DFT results

formula & space group & case & method & remark & result \\
\hline
Al$_{4}$PN$_{3}$ & Cm, No. 8 & - & r2SCAN & - & hole eff. mass (directional harmonic avg.) 0.401 mₑ \\
H2O & P42nm & - & GLLB-SC & doubtful & hole eff. mass (directional harmonic avg.) 2.678 mₑ \\
Li5HfP3 & C2/c & - & PBEsol & doubtful & hole eff. mass (directional harmonic avg.) 0.838 mₑ \\
Cs$_{2}$ZrBr$_{3}$I$_{3}$ & R3m, No. 160 & +1% (0001) biaxial strain & PBEsol & - & hole eff. mass (directional harmonic avg.) 0.716 mₑ; elastic strain energy 0.503 meV atom⁻¹; average in-plane stress (tensile positive) 0.200 GPa \\
alpha-Ge$_{3}$N$_{4}$ & - & -2% (0001) biaxial strain & r2SCAN & doubtful & hole eff. mass (directional harmonic avg.) 1.462 mₑ \\
Cd$_{2}$MgS$_{3}$ & P3m1, No. 156 & +2.4% (0001) biaxial strain & PBEsol & - & hole eff. mass (directional harmonic avg.) 0.434 mₑ; elastic strain energy 8.449 meV atom⁻¹; average in-plane stress (tensile positive) 2.358 GPa \\
marcasite-type RuP$_{2}$ & - & - & PBE & doubtful & hole eff. mass (directional harmonic avg.) 0.331 mₑ \\
Ga$_{3}$AlN$_{4}$ & P3m1, No. 156 & - & LDA & - & hole eff. mass (directional harmonic avg.) 0.567 mₑ \\
SnHfO2S & P4/mmm & at 6 GPa & r2SCAN & - & hole eff. mass (directional harmonic avg.) 0.118 mₑ \\
ZrSi5N8 & R-3m & - & PBEsol & - & hole eff. mass (directional harmonic avg.) 0.615 mₑ \\
Pt$_{4}$S$_{5}$Se$_{3}$ & Cm, No. 8 & - & PBEsol & - & hole eff. mass (directional harmonic avg.) 0.737 mₑ \\
BaCaHf$_{2}$O$_{6}$ & P4/mmm, No. 123 & - & PBE & doubtful & hole eff. mass (directional harmonic avg.) 1.316 mₑ \\
ScTaO$_{4}$ & P2$_{1}$, No. 4 & - & LDA & doubtful & hole eff. mass (directional harmonic avg.) 3.240 mₑ \\
SrCaO2 & R-3m & +1.2% uniaxial strain along [0001] & PBEsol & - & hole eff. mass (directional harmonic avg.) 0.809 mₑ \\
In$_{5}$BP$_{6}$ & Cm, No. 8 & - & r2SCAN & - & hole eff. mass (directional harmonic avg.) 0.206 mₑ \\
Li8SiGeO8 & Amm2 & +0.8% uniaxial strain along [010] & PBE & - & hole eff. mass (directional harmonic avg.) 2.665 mₑ \\
scheelite-type HfGeO$_{4}$ & - & pressure: 20 GPa & r2SCAN & doubtful & hole eff. mass (directional harmonic avg.) 3.731 mₑ \\
HgZn$_{5}$Se$_{6}$ & Pm, No. 6 & - & r2SCAN & - & hole eff. mass (directional harmonic avg.) 0.273 mₑ \\
NbNO & I4$_{1}$md, No. 109 & pressure: 4 GPa & RPBE & - & hole eff. mass (directional harmonic avg.) 0.494 mₑ \\
GeSi$_{5}$N$_{8}$ & I$\bar{4}$, No. 82 & +3% (100) biaxial strain & optB88-vdW & doubtful & hole eff. mass (directional harmonic avg.) 1.391 mₑ \\
AlNbO4 & I41/a & - & PBEsol & - & hole eff. mass (directional harmonic avg.) 1.020 mₑ \\
Sc$_{2}$InAl$_{2}$N$_{5}$ & R$\bar{3}$m, No. 166 & under biaxial strain of +4.5% in the (0001) plane, other dimensions fixed & PBEsol & - & hole eff. mass (directional harmonic avg.) 0.599 mₑ; elastic strain energy 65.03 meV atom⁻¹; average in-plane stress (tensile positive) 20.60 GPa \\
ZrGeSi$_{2}$O$_{8}$ & P1, No. 1 & - & PBE & doubtful & hole eff. mass (directional harmonic avg.) 8.335 mₑ \\
cubic PbTiO$_{3}$ & Pm$\bar{3}$m, No. 221 & - & GLLB-SC & - & hole eff. mass (directional harmonic avg.) 0.534 mₑ \\